Computed values

compound, symmetry, system, theory, remark, result
adsorbate-free InP(110), -, "reaction In(CH3)3(g) → In(CH3)2* + CH3* (dissociative adsorption; In(CH3)2 goes to the P atom and CH3 to the In atom) at two bonded surface atoms (bare In and bare P), computational cell spanning 1.47 nm^2", r2SCAN+rVV10, other bonds change too; so low a frequency is only rough, lower limit of the transition-state imaginary vibrational frequency 52 cm^-1
diamond cubic elemental silicon, -, "Se on a lattice site paired with Se on a lattice site, minimum-energy configuration at every charge state", DFT-HSE06, -, "relaxation volume of the defect with charge 0 8.6 Å³; slope of the defect formation energy versus biaxial strain in the (001) plane (tensile positive) for charge state 0 -66 meV/%; dE_f/dε for uniaxial stress ∥ [110] (ε > 0 in tension, q = 0, min. over orientations) -46 meV/%; maximum ∂E_form/∂ε over orientations, uniaxial tension along [110] with lateral relaxation, charge state 0 -16 meV/%"
Ga_Si defect near the interface between amorphous SiO2 and the amorphous InGaZnO4 beneath it, -, "1.8 Å from interface 2 in a-SiO2, coordinated by 4 O", HISS, one site in one model; involves a charge at which the stack's own anions bond to each other; not converged with the cell's size; the same calculation in HSE06 missed its lab check, thermodynamic transition level ε(+1/-1) relative to the valence band maximum of amorphous InGaZnO4 1.36 eV
α-quartz silicon(IV) oxide, No. 154, "C-on-O substitution paired with a P-on-Si substitution, spin state with total moment 2 μB for defect charge +1 and 1 μB for defect charge 0", DFT-r2SCAN, "from an extrapolated curve; such barriers missed their lab check, and real ones can be far lower", "classical activation energy for electron capture at charge +1, from the CC diagram 1.53 eV"
cyclo[CH(SiH)CHCHCHCH]* -> (Cp)* + SiH* on Co/Si-terminated CoSi2(110), -, -, RPBE//rev-vdW-DF2, not checked against measurements, ΔEr (each adsorbed species calculated separately) -0.63 eV
[Ce(SO4)(H2O)7]²⁺ in aqueous solution, -, "tricapped trigonal prismatic, singlet, ligand bound by 2 sulfuryl O; ligand, in any protonation state: sulfate", ωB97M-V/SMD//B3LYP-D4 with no outer waters, -, IAO net charge q(Ce) 1.45 e; SO4 ligand group charge from intrinsic atomic orbital analysis -1.10 e; average IAO charge per water ligand 0.24 e; partial charge on the most positive H atom from intrinsic atomic orbital analysis 0.441 e
"fluorinated monoclinic HfO2(-111), with 18.3 F per nm², after 4.6 exchanges per nm² of O for 2 F", -, "one impact of a neutral 25 eV Ar atom, incident along the normal, aimed at a point 0.1 Å from the highest Hf atom, on a line that passes 1.35 Å from F 1.2 Å above the top and 1.67 Å from F 1.0 Å above the top, slab at 0 K, depths below the host's highest atom, negative above it", r2SCAN molecular dynamics, "the total energy wasn't well conserved; one trajectory, not a mean", Ek(projectile) at t = 42.8 fs 7.17 eV; Ek(projectile) at t = 53.2 fs 7.50 eV; Ek(projectile) at t = 64 fs 7.40 eV; Ek(projectile) at t = 74.9 fs 7.37 eV
"Si0.5Ge0.5(100) with OH and H coadsorbed at the Si and Ge sites, respectively, of every dimer, on alternate sides of the row", -, "Si atom (in Cl3Si; bonded to 3 Cl, and to O of the surface) of reacted SiHCl3 (split into Cl3HOSi (with OH from the slab, with no bond to the surface) and H (on Si)), coverage = 0.82/nm2", r2SCAN ΔSCF on r2SCAN+rVV10 geometries, not checked against measurements; one random arrangement of the alloy; other products may be lower, "ΔEb(Si 2p3/2) relative to the Si site with bonds to H and 3 Cl in an isolated SiHCl3 molecule -1.36 eV; initial-state part of the Si 2p3/2 BE shift, referenced to Si bonded to H and 3 Cl in gaseous SiHCl3 -0.20 eV; final-state relaxation contribution to the Si 2p3/2 core-level binding-energy shift vs. gaseous SiHCl3 (Si bonded to H and 3 Cl) -1.16 eV"
tetragonal strontium titanium trioxide, -, "Re-on-Ti substitution, spin state with total moment 2 μB for defect charge +1 and 3 μB for defect charge 0", HISS, depends on the cell's size; may include a distortion of the host itself; such values missed their lab check, "E_rel (q = +1, from the q = 0 geometry) 1.05 eV; mean number of phonons emitted (Huang–Rhys factor) on relaxing in charge state +1 from the charge 0 geometry 18; effective phonon energy ħΩ in charge state +1, along the +1/0 configuration coordinate 50 meV; E_rel (q = 0, from the q = +1 geometry) 1.02 eV; mean number of phonons emitted (Huang–Rhys factor) on relaxing in charge state 0 from the charge +1 geometry 17; effective phonon energy ħΩ in charge state 0, along the +1/0 configuration coordinate 50 meV"
dissociation of adsorbed CO into C and O adatoms on Mo(110) with 8.9 preadsorbed Cl atoms per nm², -, periodic surface cell of 1.12 square nanometres, harmonic transition-state theory on optB88-vdW//rev-vdW-DF2, "the same calculation in rev-vdW-DF2 missed its lab check on clean surfaces' barriers; the barrier may be too high, as the path starts above the reactants' lowest state", log10 of the forward rate coefficient in s⁻¹ at 200 °C -2.6; log10 of the forward rate coefficient in s⁻¹ at 300 °C 0.0; log10 of the forward rate coefficient in s⁻¹ at 400 °C 1.8
cubic NiSi2 (nickel disilicide), No. 225, Ga-on-Si substitution, PBEsol on r2SCAN geometries, not checked against measurements, solution energy of Ga relative to bulk Ga and bulk Si -0.15 eV
the gas-phase dissociative ionization e⁻ + MgCp(OSiMe3) → MgCp⁺ + OSiMe3 + 2 e⁻, -, -, PBE0-D3(BJ)//ωB97X-D3(BJ), not checked against measurements, reaction threshold energy from thermochemistry at 0 K 11.37 eV
a-In-Ga-Zn-O (In:Ga:Zn = 4:1:1) containing an O_i defect, -, "site whose q = 0 relaxed structure is a peroxide, In–O distances 2.15 and 2.37 Å to one O and 2.15, 2.28 and 2.38 Å to its partner", HISS, "a learned potential made the glass; not checked against measurements, and a related check on crystals missed; one site in one model; includes a lasting rearrangement of the glass", (0/2−) transition level below the conduction band 1.23 eV; (0/2−) transition level above the valence band 1.86 eV
carbon on the oxygen site with added hydrogen near the interface of a-HfO2 on a-InGa3Zn2O8, -, "d_int = 0.1 Å (in a-HfO2, from interface #1)", HISS, one site in one model; includes a wider rearrangement of the stack; the passivant doesn't stay bonded at the defect; not checked against measurements, "Eb(H) at EF = EV of a-InGa3Zn2O8 (vs. free H atom, Eb > 0 means bound) 5.52 eV; energy gain on capture of a free H atom (positive if bound), Fermi level at the centre of the a-InGa3Zn2O8 gap 3.62 eV"
adsorbed CH3O on chd-precovered (1.9 nm⁻²) Ru(0001), -, "1.59 nm² cell, chd: 1,3-cyclohexadiene", r2SCAN+rVV10//rev-vdW-DF2, the same calculation in rev-vdW-DF2 missed its lab check on clean surfaces; the clean surface's cell may differ in width, adsorption energy penalty vs. the clean surface (positive = weaker binding) 0.17 eV
B diffusion in fcc Cu (bulk), -, -, DFT-PBEsol, the same calculation in r2SCAN missed its lab check, energy difference between substitutional B and the most stable state of B there 0.09 eV; energy of the B interstitial relative to the lowest-energy B configuration there 0.00 eV
diamond-cubic Ge, Fd-3m, "Sb on Ge's site next to a vacancy of Ge, in its lowest form at each charge", DFT-HSE06, the spin is unsure, "Ω_rel for q = -1 with EF at the valence-band maximum -8.9 Å³; relaxation volume ΔV_rel of the -1 charge state, Fermi energy at the conduction band edge -17.0 Å³; change in formation energy per unit tensile biaxial strain in the (001) plane for charge state -1 with the Fermi level at the valence band maximum 53 meV/%; lowest slope of formation energy vs. tensile strain among defect orientations, uniaxial stress along [110], charge -1, Fermi level at the valence band maximum 2 meV/%; formation energy change per unit tensile strain under [110] uniaxial stress, highest value over orientations, q = -1, EF at the valence band maximum 50 meV/%"
adsorbate-free InAs(110), -, "etch step *InCl2 + Cl2(g) → *InCl2-Cl + Cl (on 1 As) (Cl2 splitting its Cl-Cl bond; once the site has reacted with 2 Cl2), in-plane supercell area: 1.57 nm2", rev-vdW-DF2//r2SCAN+rVV10, not checked against measurements; a higher saddle may lie on the way; a lower path may exist; the saddle covers only a later part of the step; the saddle may be that of another motion, intrinsic activation energy (relative to the adsorbed reactant) 0.40 eV; ΔETS (relative to the separated reactants) -0.26 eV
MoN(PF3)3* → Mo(PF3)3* + N* on the Mo/N-terminated β-Mo2N(001) surface, -, -, harmonic transition-state theory on rev-vdW-DF2, this method missed its lab check on barriers; the program warned about an electronic state, log10 of the forward rate coefficient in s⁻¹ at 200 °C 11.5; log10 of the forward rate coefficient in s⁻¹ at 300 °C 11.8; log10 of the forward rate coefficient in s⁻¹ at 400 °C 12.0
tetragonal tantalum nitride Ta4N3, No. 139, -, DFT-r2SCAN, -, heat of formation -1.03 eV per atom
tetragonal ZrSiO4 (zirconium(IV) silicate), No. 141, "N-on-O substitution paired with a vacancy on the O sublattice, charge +2, spin 1/2, about Cs symmetry, nucleus: Zr with 6 O at 2.05 to 2.33 Å and 1 N at 2.23 Å, 2.23 Å from the atom with the most spin", DFT-HSE06, -, e²qQ/h (⁹¹Zr) -56.4 MHz; η 0.26; net spin within the atom's Voronoi cell -0.008 electrons; s-orbital spin population in the atom's PAW sphere -0.003 electrons; p-projected spin magnetization within the atom's PAW sphere -0.001 electrons; d-projected spin magnetization within the atom's PAW sphere -0.007 electrons
amorphous oxide of In and Zn in the atomic ratio 1:1, -, "O atom (bonded to 1 In and 3 Zn; 3.59 Å from the defect) at an O vacancy (charge +2; the missing O was bonded to 1 In and 2 Zn; nearest metals Zn at 2.0 Å, Zn at 2.1 Å, In at 2.2 Å, Zn at 3.4 Å and Zn at 3.6 Å)", HSE06 on r2SCAN geometries, such values missed their lab check; a learned potential made the glass, nuclear quadrupole coupling constant C_Q of ¹⁷O 3.43 MHz
one C guest atom on free-standing monolayer 1H-MoS2 with a top-and-bottom pair of V_S (closest possible), -, -, transition-state theory on rev-vdW-DF2 on r2SCAN+rVV10 geometries, "not checked against measurements; only between two bound sites, not for getting free; rough, by a factor of ten or more; no tunnelling", log10 of the jump frequency in s⁻¹ from the landing site over the through-membrane barrier at 25 °C 4.8; log10 of the jump frequency in s⁻¹ from the landing site over the through-membrane barrier at 400 °C 9.4
non-crystalline In–Ga–Zn oxide with [In]:[Ga]:[Zn] = 3:2:1, -, "O atom (bonded to 2 In and 1 Ga; 3.57 Å from the defect) at an O vacancy (charge +2; the missing O was bonded to 2 In and 1 Ga; nearest metals Ga at 2.1 Å, In at 2.4 Å, In at 2.4 Å, In at 3.5 Å and Ga at 3.7 Å)", DFT-r2SCAN, "not checked against measurements; a learned potential made the glass; without the cell's charged background, about 0.2 eV higher per unit of positive charge; with the core hole its sign may differ", "initial-state contribution to the O 1s binding energy shift from the average over O atoms in the defect-free film -0.55 eV; initial-state contribution to the O 1s binding energy shift, referenced to the same atom with no defect present 0.37 eV"
a 4-layer stack of GaSe in AbbA CaaC AccA CaaC stacking, -, "sites lettered from the bottom, anions in capitals", rev-vdW-DF2, not checked against measurements; sensitive to the choice of valence shells, layer-layer binding energy per vdW interface 15.53 meV/Å²
tetragonal (P42/nmc) HfO2:Eu with Eu at a cation-site fraction of 18.8% and compensating V_O at an O-site fraction of 4.69%, -, "fully relaxed, single Hf26Eu6O61 SQS", DFT-HSE06, "the same calculation in r2SCAN+rVV10 missed its lab check; the tetragonal cell is distorted, and is tetragonal only on average; nearer to cubic than to tetragonal", "tr(ε^S)/3 (static, relative) 25.4; lowest principal static dielectric constant at constant strain 22.6; intermediate principal clamped static permittivity ε^S 25.0; largest principal static εr at constant strain 28.6"
amorphous InGaZnO4 with 6.9 OH per nm², -, "band of the C-C stretch of CH3 bonded to C (mixed with the rock of CH3 bonded to C; the lower in wavenumber of 2 such; 2 modes per cell) at the reacting site after the step O-H* + Si(OEt)4 → O-Si(OEt)3* + EtOH, 1.2 nm² cell", r2SCAN+rVV10, "such values missed their lab check in r2SCAN+rVV10; one small patch, and a learned potential made the glass; the product may have lower forms", ω_harm (lowest mode of the band) 928 cm^-1; highest harmonic frequency in the band 957 cm^-1
β-ZrF4(100) slab with one ZrF4 unit added, -, "reaction Zr(NH2)* + F* + NH3(g) → Zr(NH2)2* + HF(g) at the added Zr atom (originally bonded to 6 F), in-plane supercell area: 1.54 nm2", ωB97M-V//r2SCAN+rVV10, not checked against measurements; a state may be metastable, ΔE of ligand uptake 0.74 eV
hexagonal SiC (carborundum), No. 186, "WZ, (0001)[2-1-10] shear loading, other σij = 0", DFT-r2SCAN, -, strain along the plane normal under 1.4% shear 0.0 %; strain along the plane normal under 3.5% shear 0.0 %; strain along the plane normal under 7% shear 0.1 %; strain along the plane normal under 10.5% shear 0.2 %; strain along the plane normal under 14% shear 0.2 %; strain along the plane normal under 17.5% shear 0.3 %
added Ir atom in a-Si2N2O, -, "charge -1, Fermi level at the gap centre, ⟨lowest-energy site⟩ averaged over the simulation cells", DFT-r2SCAN, not checked against measurements; a learned potential made the glass; the guest binds to a flaw of the glass in some cells, solution energy relative to bulk Ir 2.03 eV; solution energy relative to an isolated Ir atom -5.08 eV
"Ni_Si in TiSi(210) (Si/Ti-terminated, site depth 5.0 Å)", -, lattice parameters b < c < a, rev-vdW-DF2, this method missed its lab check on pure metals, energy change on replacing one Si with Ni (solid Si and ferromagnetic solid Ni reservoirs) 0.86 eV
orthorhombic ordered Mg0.5Zn0.5O, No. 26, "Si-on-O substitution, ordered alloy, substitution at a 2a site surrounded by 2 magnesium and 2 zinc atoms, on average 1.98 Å away", DFT-r2SCAN, this charge state isn't settled, "nearest-neighbor Si-O distance (charge state 0) 1.70 Å; Si off-site displacement, q = 0 2.16 Å"